DFT results

crystal, symmetry, case, functional, remark, result
rhombohedral AlB₄N₄P, R3m, -, MACE-MPA-0 (machine-learned potential), -, volume 7.9 Å3/atom
rhombohedral K₂TaNbO₆, R3m, -, DFT (PBE), -, effective mass of electrons 0.63 m0
rhombohedral Ga₄InAs₂Sb₃, R3m, -, vdW-DF-cx, doubtful: it includes the strain energy of another functional's geometry, heat of formation -0.14 eV atom⁻¹
orthorhombic CuHgSBr, Pmma, biaxially strained by +3% in the (100) plane, DFT-LDA, doubtful: it relaxed to a cell whose proportions differ from the given one's by over 8%, effective mass of electrons 0.28 m0
tetragonal AlFeCo₂, P4/mmm, fixed BeFeCo₂ cell, DFT (PBEsol), -, calculated electronic band gap 0.00 eV
rhombohedral MgZn₂O₃, R3, under 5 GPa, revTPSS, -, volume 11.6 Å3/atom
PtSSe, -, "2D form, isotropic in-plane strain of +1%", DFT (PBEsol), doubtful, ionisation energy 6.32 eV
hexagonal Mg₂CrB₆, P6/mmm, -, DFT (PBE), -, spin polarization near the Fermi level 52.11 %; largest local magnetic moment (spin contribution) 1.420 μ_B
In4AlSb2As3, R3m, -, DFT (PBE), -, volume 31.0 Å3/atom
Sn2CO6, C222, at 6 GPa, PET-OMat-S (machine-learned potential), -, volume 15.0 Å3/atom
orthorhombic HfGeSi₂O₈, Immm, -, MACE-MPA-0 (machine-learned potential), -, heat of formation -2.65 eV atom⁻¹
LuH3O3, P63, -1.5% biaxial strain in the (11-20) plane, DFT (PBEsol), -, hole conductivity effective mass (directional harmonic mean) 1.072 m0; elastic strain energy 2.043 meV/atom; mean in-plane stress σ_∥ (positive = tensile) -2.319 GPa
SnSi2CGe2, P3m1, -, rev-vdW-DF2, -, cell length a 3.214 angstrom; c lattice constant 12.35 angstrom; volumetric mass density 4.994 g/cm3; average nearest-neighbour interatomic distance 2.242 angstrom; shortest Si–X distance (X in the first shell) 1.908 angstrom; distance from Si to its farthest first-shell neighbor 2.446 angstrom
tetragonal HfCoNiSi₂, I-4m2, [100]–[001] shear strain: +0.75%, PET-OMat-S (machine-learned potential), -, elastic strain energy 0.246 meV/atom; shear stress component 0.753 GPa
tetragonal Ag₃CuNi₂Sn₂, P-4m2, -, SevenNet-l3i5 (machine-learned potential), doubtful: it relaxed to a cell whose proportions differ from the given one's by over 8%; without LO-TO splitting, highest Γ-point phonon frequency 184 1/cm
trigonal CdHgSe₂, P3m1, biaxially strained by +1% in the (0001) plane, HSE06 hybrid DFT, -, calculated lowest direct bandgap 0.567 eV